- monoclinic HfO2(001) slab supported on non-crystalline SiO2, Hf atom (bonded to 4 O at 1.95 to 2.24 Å and 1 Hf at 3.16 Å; 1.7 Å from the defect's centre; 1.0 Å into the monoclinic HfO2 from the interface) at an O vacancy (charge -1; spin moment 1 μB; 0.8 Å into the monoclinic HfO2 from the interface) in a stack: PBEsol ΔSCF on HSE06 geometries (remark: atoms' shifts narrowly missed their lab check; one small model of the interface; the frozen core made Hf's shifts 21% too large in test molecules) ΔEB^initial(Hf 4f) vs. the same atom without the defect -0.44 eV